amorphous In-Ga-Zn oxide (In:Ga:Zn = 5:1:6), H atom (of a hydroxyl; nearest O at 1.014 and 1.59 Å; its O has Zn at 2.02 Å (which has 4 O), In at 2.13 Å (5 O), In at 2.52 Å (6 O)) at interstitial H (charge +1; as a hydroxyl; nearest metals Zn at 2.5 Å, In at 2.5 Å, Ga at 2.6 Å, Zn at 2.7 Å and Zn at 3.0 Å) | LAK on r2SCAN geometries (remark: such values missed their lab check, which had only other elements; a learned potential made the glass; includes a lasting rearrangement of the glass) | ²H QCC (C_Q) 0.158 MHz | asymmetry parameter of the nuclear quadrupole interaction 0.07
GaAs(100)-(2×2), ending in As dimers with one H each, band of the bend of AsH bonded to As and two Ga (the higher in wavenumber of 2 such; 4 modes per cell), 1.3 nm² cell | r2SCAN+rVV10 | harmonic band position averaged over modes with intensities as weights 630 1/cm | vibrational wavenumber in the harmonic approximation with hydrogen exchanged for deuterium 449 1/cm
one added water molecule (whole or as two hydroxyls) in amorphous In-Ga-Zn oxide (In:Ga:Zn = 2:3:1), at a site beside a void where it rests at charge 0 as a whole molecule, with O bonded to In at 2.26 Å | r2SCAN meta-GGA (remark: a learned potential made the glass; not checked against measurements, and a related check on crystals missed; one site in one model) | reaction energy for dissociation of the molecule into two hydroxyls 0.05 eV
diamond-cubic germanium (Fd-3m, No. 227), (O_i–H_i) defect complex, at the measured lattice, charge +1, atom: Ge with 1 O at 1.91 Å and 3 Ge at 2.42 to 2.44 Å, 1.9 Å from the defect | HSE06 ΔSCF on r2SCAN geometries (remark: such values missed their lab check; one k-point can split like atoms by about 0.3 eV; it made Ge-O's shifts about four times too small) | E_B(Ge 2p) − E_B(Ge 2p, perfect crystal) 0.87 eV